Simulation summary

At the DD-PBE0 on HSE06 geometries level, the F–Mn complex (F_i–Mn_Ga) in α-gallium nitride (charge 0, spin 3/2, about Cs symmetry, nucleus: Ga with 4 N at 1.93 to 1.96 Å, 3.19 Å from the atom with the most spin, mean of 2 alike) (remark: the isotropic part lacks core polarization) shows a ⁶⁹Ga isotropic hyperfine coupling of 19.7 MHz and a dipolar hyperfine coupling T(⁶⁹Ga) (A∥ = A_iso + 2T) of 0.56 MHz. According to DFT-HSE06, an Ag-on-Ga substitution (Ag_Ga) in cubic gallium arsenide (charge -1, spin 1/2, about C1 symmetry, nucleus: Ga with 4 As at 2.42 to 2.46 Å, 2.42 Å from the atom with the most spin) (remark: sensitive to the k-mesh; the isotropic part lacks core polarization) has a ⁶⁹Ga isotropic hyperfine coupling of -38.5 MHz and a dipolar hyperfine coupling T(⁶⁹Ga) (A∥ = A_iso + 2T) of -0.81 MHz.